Calculations on the (11-20) surface of In2NSb [R3m] (5.8 Å film) with GGA-PBEsol yield a work function of 4.46 eV.